Computed values

formula; measured; functional; theoretical E_gap [eV]
zircon-type hafnium silicate; HfSiO4 (amorphous): band gap = 6.0 eV; TASK; 6.86